First-principles data

Q: What does B3LYP-D4/C-PCM give for the third intermediate in the aqueous cleavage of the Sc-O bond of ScF2(H2O)-OSc(OH)2(H2O) (a cluster model of Sc2O3) by H2O2 (keeping its O-O bond) (3 further explicit waters, etchant at 1 mol/L, a path on which the metal first binds the new group; at this point: with the bond whole and a new group other than water on the metal)?
A: The d(Sc–O) for the bond to the leaving group is 2.119 Å.

Task: estimate the B3LYP-D4/C-PCM result for the first intermediate in the aqueous cleavage of the Sc-O bond of ScCl2(H2O)-OSc(OH)2(H2O) (a cluster model of Sc2O3) by H3PO4 (3 further explicit waters, etchant at 1 mol/L, a path on which the metal first binds the new group; at this point: with the bond whole and a new group other than water on the metal).
Answer: d(Sc–O) for the bond to the leaving group 2.066 Å

Q: What does B3LYP-D4/C-PCM give for aqueous Sc(OH)F(H2O)-OSc(OH)2(H2O) (before any attack on the bond shown by the dash)?
A: The d(Sc–O) for the bond to the leaving group is 2.064 Å.